Simulation summary

Sr4Pt2Al3 (C2/m) by DFT-r2SCAN => E_form -0.64 eV atom⁻¹
monoclinic LiHgGaCl₄ (No. 12) by r2SCAN+rVV10 => E_form -1.33 eV atom⁻¹
orthorhombic Ag₂GeTe₃ (No. 36) by r2SCAN+rVV10 => E_form -0.05 eV atom⁻¹
monoclinic La₄YTe₇ (No. 8) by r2SCAN+rVV10 => E_form -1.81 eV atom⁻¹